Simulation summary

| Formula | Case | Functional | Remark | Result |
|---|---|---|---|---|
| an O vacancy in amorphous In-Ga-Zn oxide (In:Ga:Zn = 2:1:2) | 161-atom sample no. 1 | HISS | a learned potential made the glass; not checked against measurements | transition level below conduction band (+2/0, between each charge's most stable site) -0.38 eV |
| the gas-phase dissociation SeCl(NHtBu) → SeCl + NHtBu | - | ωB97M-V//ωB97X-D3(BJ) | not checked against measurements | bond dissociation energy at 0 K 2.51 eV |